crystal & space group & method & result \\
\hline
alpha-UO3 & P-3m1 & the Bethe-Salpeter equation (on r²SCAN's bands) & binding energy of the lowest singlet exciton by the Bethe-Salpeter equation 0.283 eV; height of the first bright exciton above the lowest singlet 19 meV; total oscillator strength of the first bright exciton 3.46 per nm³; best-polarised oscillator strength of the first bright exciton 5.2 per nm³; height of the lowest singlet exciton above the lowest triplet 22.8 meV \\
trigonal yttrium oxyfluoride & - & the Bethe-Salpeter equation (on r²SCAN's bands) & binding energy of the lowest singlet exciton by the Bethe-Salpeter equation 1.252 eV; height of the first bright exciton above the lowest singlet 329 meV; total oscillator strength of the first bright exciton 0.17 per nm³; height of the lowest singlet exciton above the lowest triplet 86.3 meV \\